First-principles data

[HSE] V_O near the interfaces of a HfO2/SiO2 bilayer on Si(001), 2.6 Å into amorphous SiO2 from interface 4, the lower (001) face of Si against SiO2, site bonded to 2 Si (remark: one site in one model): net spin moment, q = 0 = 0.00 μB, shortest Si-Si distance across the vacancy in charge state 0 = 5.32 angstrom
[LAK on r2SCAN geometries] amorphous mixed oxide of indium, gallium and zinc in the atomic proportions 1:2:1, O atom (bonded to 2 Ga; 3.40 Å from the defect) at interstitial H (charge -1; as a hydroxyl; nearest metals Ga at 2.3 Å, Zn at 2.3 Å, In at 2.6 Å, Ga at 2.8 Å and Ga at 3.0 Å) (remark: such values missed their lab check; a learned potential made the glass; it may ionize in a larger cell; metals trap two of the electrons, and in HSE06 such forms are almost never as stable as charge +1): C_Q (e²qQ/h) of ¹⁷O = -5.28 MHz